Computed values

1. lanthanum yttrium oxide [P-3m1], uniaxial strain ∥ [0001]: +2%, transverse dimensions constant: DFT (r2SCAN) energy relative to the unstrained cell 2.562 meV/atom, uniaxial stress, positive in tension 3.001 GPa
2. Hf3Zr3C [P1]: hybrid DFT (HSE06) formation energy -0.29 eV/atom
3. ZrTaSi2 [Pmc21]: DFT (r2SCAN) density 8.381 g/cm³, mean distance to the nearest neighbour 2.538 Å, lattice constant a 3.772 Å, lattice constant b 5.138 Å, lattice constant c 6.713 Å, mean distance from the Ta site to its 7 nearest neighbours 2.705 Å
4. SnZn4Te2Se3 [Cm]: rev-vdW-DF2 hole mass (harmonic mean over directions) 0.680 m_e
5. ScZn2In [P4/mmm]: OFR2 formation energy -0.31 eV/atom
6. Lu5TlWO12 [P1]: PET-OMAD-S (machine-learned potential) lowest optical phonon at the zone centre (negative if imaginary) 60.65 cm⁻¹
7. Ba2Zn4Al2SiGe [Amm2], -2.25% [001] uniaxial strain: DFT (PBEsol) density of states within about 0.2 eV of the Fermi level 0.377 states/eV per atom, energy relative to the unstrained cell 2.639 meV/atom, uniaxial stress, positive in tension -1.753 GPa
8. Sn2Ge3C [P3m1], (10-10) in-plane biaxial strain of -1.2%: hybrid DFT (HSE06) density of states within about 0.2 eV of the Fermi level 0.083 states/eV per atom, energy relative to the unstrained cell 3.487 meV/atom, mean in-plane stress, positive in tension -2.052 GPa
9. CaAuSi3 [I4mm]: DFT (r2SCAN) density 5.776 g/cm³, mean distance to the nearest neighbour 2.616 Å, lattice constant a 4.318 Å, lattice constant c 9.906 Å, mean distance from the Au site to its 5 nearest neighbours 2.497 Å
10. Na2AgBr3 [Immm]: DFT (r2SCAN) volume 25.5 Å³/atom
11. Cd2Mg5O7 [R3m]: hybrid DFT (HSE06) (remark: doubtful: it includes the strain energy of another functional's geometry) formation energy -2.16 eV/atom
12. gallium(II) sulfide [R3m]: HSE06+D3(BJ) calculated smallest direct gap 2.770 eV; vs observed: GaS (hexagonal layered, P63/mmc): smallest direct gap = 3.1 eV
13. RbK2ScCl6 [R-3], +1.5% [11-20] uniaxial strain: DFT (r2SCAN) calculated smallest direct gap 4.676 eV
14. MoNb4CN4 [P3m1]: hybrid DFT (HSE06) (remark: doubtful: it includes the strain energy of another functional's geometry) formation energy -0.91 eV/atom
15. B2AsN [P-4m2]: GFN1-xTB (tight binding) volume 9.6 Å³/atom
16. LaYAuZn [F-43m]: DFT (PBEsol) lowest optical phonon at the zone centre (negative if imaginary) 60.46 cm⁻¹
17. TiMoSi2C4 [P3m1], at 16 GPa: optB88-vdW volume 11.0 Å³/atom
18. Rb2PdCd2Cl8 [C2/m]: WC (remark: doubtful) hole mass (harmonic mean over directions) 3.314 m_e
19. Pd3Pt3GeSi2 [P-6]: DFT (r2SCAN) phonon-limited resistivity at 300 K 23.0 μΩ cm
20. HfZrCSe [P-6m2]: DFT (LDA) volume 15.4 Å³/atom
21. LaFeF6 [Fm-3m]: PBEsol+U (remark: doubtful) hole mass (harmonic mean over directions) 1.227 m_e
22. PdNiSn [P4/nmm]: PET-OMat-S (machine-learned potential) lowest optical phonon at the zone centre (negative if imaginary) 52.48 cm⁻¹
23. BaMg3Se4 [Pm-3m]: DFT (PBEsol) transverse speed of sound in a polycrystal 2.678 km/s, elastic Debye temperature 301.9 K
24. LiCu2PSe4 [I-42m]: r2SCAN+D4+SOC mean electron effective mass 0.85 m_e
25. germanium dioxide [Pnma]: DFT (PBEsol) lowest optical phonon at the zone centre (negative if imaginary) 55.73 cm⁻¹
26. Ga5In2As4Sb3 [R3m]: r2SCAN+D4+SOC volume 26.7 Å³/atom
27. MgTlO6I [P312]: DFT (r2SCAN) lattice constant a 5.185 Å, lattice constant c 4.689 Å, density 6.868 g/cm³, mean distance to the nearest neighbour 1.946 Å
28. Ga2SeTe2 [Imm2]: DFT (LDA) (remark: without LO-TO splitting) highest zone-center phonon frequency 265 cm-1
29. Cs2SbOCl5 [I4mm]: DFT (LDA) (remark: doubtful) mean electronic relative permittivity 3.011, long-wavelength refractive index (mean over directions) 1.735
30. β-silicon nitride, -1.5% [11-20] uniaxial strain: GFN1-xTB (tight binding) calculated band gap 4.96 eV; vs observed: unstrained Si3N4 (amorphous): band gap = 5.0 eV (approximate value)
31. CaCu2Se2 [P-3m1]: DFT (r2SCAN) lowest optical phonon at the zone centre (negative if imaginary) 50.23 cm⁻¹
32. ordered Sr0.25Ca0.75S [P4/mmm], uniaxial strain ∥ [110]: +1.5%, transverse dimensions constant: BEEF-vdW calculated smallest direct gap 2.651 eV